At the r2SCAN+rVV10 level, LiGdHg30Se8S24 [No. 8] shows a density of 7.52 g/cm³ and an energy above competing phases of 61 meV/atom.